Computed values

When BaYMn$_{2}$O$_{6}$ (P4/mmm) is calculated with r2SCAN, the computed band gap E$_{g}$ is 0.00 eV.
When AgCdSbS$_{4}$ (I$\bar{4}$) is calculated with HSE06, the computed band gap E$_{g}$ is 2.36 eV.